Within RPBE, hcp magnesium is found to have a ρλ figure of merit for basal-plane transport of 10.28 10⁻¹⁶ Ω m² and an out-of-plane (c-axis) ρλ product of 9.170 10⁻¹⁶ Ω m².
tetragonal WGeSi (I4mm) was studied in LDA, where its ρλ figure of merit for basal-plane transport equals 48.41 10⁻¹⁶ Ω m² and its out-of-plane (c-axis) ρλ product equals 33.82 10⁻¹⁶ Ω m².
hexagonal YGa2 (P6/mmm) (at 2 GPa) was studied in r2SCAN, where its ρλ figure of merit for basal-plane transport equals 14.11 10⁻¹⁶ Ω m² and its out-of-plane (c-axis) ρλ product equals 18.23 10⁻¹⁶ Ω m².
hexagonal tantalum nitride (P6_3/mmc) was studied in PBE, where its ρλ figure of merit for basal-plane transport equals 15.10 10⁻¹⁶ Ω m² and its out-of-plane (c-axis) ρλ product equals 16.23 10⁻¹⁶ Ω m².
Within r2SCAN, NbSiC2 (P-4m2) is found to have a ρλ figure of merit for basal-plane transport of 8.641 10⁻¹⁶ Ω m² and an out-of-plane (c-axis) ρλ product of 12.82 10⁻¹⁶ Ω m².
tetragonal Ru2AlSi (P4/mmm) (1 + 1 superlattice) was studied in r2SCAN, where its ρλ figure of merit for basal-plane transport equals 9.095 10⁻¹⁶ Ω m², its out-of-plane (c-axis) ρλ product equals 10.30 10⁻¹⁶ Ω m², its Poisson's ratio from the Hill-averaged bulk and shear moduli equals 0.273, its aggregate compressional wave velocity VP equals 7.176 km s⁻¹, its speed of sound (shear waves, polycrystal) equals 4.013 km s⁻¹ and its ΘD (elastic) equals 569.8 K.
Within r2SCAN, hexagonal close-packed silver (+1% biaxial strain in the (0001) plane, other dimensions held) is found to have a ρλ figure of merit for basal-plane transport of 8.442 10⁻¹⁶ Ω m², an out-of-plane (c-axis) ρλ product of 8.844 10⁻¹⁶ Ω m² and a direction-averaged in-plane stress σip (positive for tension) of 2.183 GPa.
AlB2-type vanadium diboride (P6/mmm) (at 10 GPa) was studied in LDA, where its ρλ figure of merit for basal-plane transport equals 7.327 10⁻¹⁶ Ω m² and its out-of-plane (c-axis) ρλ product equals 6.144 10⁻¹⁶ Ω m².